{"formula": "gaseous CH2ClI", "case": "name: chloroiodomethane", "xc": "ωB97X-D3(BJ)", "H-C-I bond angle [degrees]": 107}